Simulation summary

Task: estimate the mBEEF result for SrTaSb2 (R-3m).
Answer: E$_{f}$ -0.3 eV atom⁻¹

Q: What does PBE0-1/3 give for K4Ag3AuZr2S8 (C2) (-0.8% uniaxial strain along [001])?
A: The computed smallest valence-to-conduction band gap at the same k-point is 3.908 eV.

Q: What does DFT-PBEsol give for Mn$_{3}$NbZn$_{8}$ (P3m1, No. 156)?
A: The V/N is 14 A^3/atom.

Task: estimate the r2SCAN+D3(BJ) result for NbWMoS6 (P3m1) (+1.5% uniaxial strain along [11-20]).
Answer: mean density of states in a window of roughly ±0.2 eV centred on E$_{F}$ 0.294 states/eV per atom, energy relative to the unstrained structure 2.498 meV/atom and axial stress under uniaxial loading (tensile positive) 2.857 GPa